With r²SCAN+rVV10, we obtain for takedaite (Ca3B2O6) a net magnetization of 0.00 μB/atom. With vdW-DF-cx, we obtain for GaS [R-3m] a net magnetization of 0.00 μB/atom. With r2SCAN meta-GGA, we obtain for MoThB4 [Cmmm] (remark: the magnetic order is undecided) a net magnetization of 0.06 μB/atom. With r²SCAN+rVV10, we obtain for SrCsPS4 [Pnma] a net magnetization of 0.00 μB/atom. Calculations on CuCl [Fm-3m] with B3LYP yield a net magnetization of 0.00 μB/atom. Calculations on CdSr [Pm-3m] with r2SCAN meta-GGA yield a net magnetization of 0.00 μB/atom. With r2SCAN meta-GGA, we obtain for RbKGe2I6 [R3] a net magnetization of 0.00 μB/atom. Calculations on GaSr2GeP [P2_1/m] with r²SCAN+rVV10 yield a net magnetization of 0.00 μB/atom. With r2SCAN meta-GGA, we obtain for Cu3Se2S [Amm2] a net magnetization of 0.00 μB/atom. Calculations on ZrSnO3 [R-3c] with r2SCAN meta-GGA yield a net magnetization of 0.00 μB/atom. Calculations on Bi2AuCa2Na [P3m1] with r2SCAN meta-GGA yield a net magnetization of 0.00 μB/atom. Calculations on LuCl3 [P6_3/mmc] with r²SCAN+D4 yield a net magnetization of 0.00 μB/atom. Calculations on brookite TiO2 [Pbca] with r2SCAN meta-GGA yield a net magnetization of 0.00 μB/atom. With r²SCAN+rVV10, we obtain for BiTlCs2Br6 [Fm-3m] a net magnetization of 0.00 μB/atom. With r2SCAN meta-GGA, we obtain for Cu3AgBaS3 [Cmcm] a net magnetization of 0.00 μB/atom. Calculations on chalcopyrite MgSiP2 [I-42d] with r²SCAN+rVV10 yield a net magnetization of 0.00 μB/atom. Calculations on NaTlO [I4/m] with r²SCAN+rVV10 yield a net magnetization of 0.00 μB/atom. With r²SCAN+rVV10, we obtain for SrSbTe2 [P4/mmm] a net magnetization of 0.00 μB/atom. Calculations on Ti4Li2N5 [P-3m1] with r2SCAN meta-GGA yield a net magnetization of 0.00 μB/atom. With r²SCAN+rVV10, we obtain for SnO [Iba2] a net magnetization of 0.00 μB/atom. With r2SCAN meta-GGA, we obtain for HgCsAs [Cmcm] a net magnetization of 0.00 μB/atom. With HSE06 hybrid DFT, we obtain for beta-Ga2Se3 a net magnetization of 0.00 μB/atom. With optB86b-vdW, we obtain for AgBiSCl2 [Cmcm] a net magnetization of 0.00 μB/atom. Calculations on CuBaP [I4_1md] with r²SCAN+rVV10 yield a net magnetization of 0.00 μB/atom.